Computed values

DD-PBE0 on HSE06 geometries run on anatase TiO2 (space group I41/amd), Ni on Ti's site, charge +1, spin 1/2, about Cs symmetry, nucleus: Ti with 6 O at 1.87 to 2.39 Å, 2.39 Å from the atom with the most spin (remark: not checked against measurements; a lower, rearranged state exists) finished: ⁴⁷Ti quadrupolar coupling constant = 32.7 MHz
DD-PBE0 on HSE06 geometries run on HfSiO4 (space group I41/amd), Ti on Hf's site next to Y on Hf's site, charge 0, spin 1/2, about C1 symmetry, nucleus: Ti with 8 O at 1.96 to 2.57 Å, part of the defect, 2.18 Å from the atom with the most spin (remark: not checked against measurements) finished: ⁴⁷Ti quadrupolar coupling constant = 29.9 MHz